CuPt-ordered GaAlAs2 (R3m), (11-20) surface, 10.2 Å film by r2SCAN (remark: doubtful: it includes the strain energy of another functional's geometry) → surface energy per unit area 0.79 J/m^2
Pd-Cu-Sn compound PdCuSn2 (Pnnm), (010) slab, film thickness 7.0 Å by PBE → surface energy per unit area 0.81 J/m^2
IrO2 (P42/mnm), (100) surface, 4.5 Å film by r2SCAN+D3(BJ) → surface energy per unit area 2.47 J/m^2
ordered Ga0.5Al0.5P0.5Sb0.5 (11-20) (P3m1), film thickness 8.2 Å by LAK (remark: doubtful: it includes the strain energy of another functional's geometry) → surface energy per unit area 0.47 J/m^2
cesium strontium bromide (100) (Pnma), film thickness 12.6 Å by PBE+D4 (remark: doubtful: it includes the strain energy of another functional's geometry) → surface energy per unit area 0.28 J/m^2
hafnium nickel antimonide (HfNi2Sb) (P6_3/mmc), (10-10) slab, film thickness 3.7 Å by PET-OMat-S (machine-learned potential) → surface energy per unit area 2.10 J/m^2
disodium acetylide (110) (I4_1/acd), film thickness 4.8 Å by PBE+D4 (remark: doubtful: it includes the strain energy of another functional's geometry) → surface energy per unit area 0.45 J/m^2
LiZrSiP (100) (P4/nmm), film thickness 7.1 Å by PBE (remark: doubtful: it includes the strain energy of another functional's geometry) → surface energy per unit area 1.84 J/m^2
AgIn (P-6m2), (11-20) surface, 4.8 Å film by LDA → surface energy per unit area 0.94 J/m^2
ordered Hf0.5Ti0.5O2 (010) (Pc), film thickness 14.8 Å by MACE-MPA-0 (machine-learned potential) → surface energy per unit area 1.23 J/m^2
In2AlP2As (11-20) (P3m1), film thickness 8.3 Å by PET-MAD-S 1.6 (machine-learned potential) → surface energy per unit area 0.66 J/m^2
magnesium nickel silver germanide (MgNi2AgGe2) (Pmn2_1), (100) slab, film thickness 6.1 Å by PET-OMat-S (machine-learned potential) → surface energy per unit area 1.00 J/m^2